Calculated properties

compound; case; theory; remark; sodium-23 electric quadrupole coupling constant eQV_zz/h [MHz]; atomic spin population (Voronoi partitioning) [electrons]
periclase (magnesium oxide); H interstitial defect paired with Na incorporated on the Mg sublattice (Hᵢ–Na_Mg), charge -1, spin 1/2, about C3v symmetry, nucleus: Na with 1 H at 1.84 Å and 6 O at 2.18 to 2.30 Å, part of the defect, 1.84 Å from the atom with the most spin; DD-PBE0 on HSE06 geometries; this charge is never the stable one; -0.74; 0.001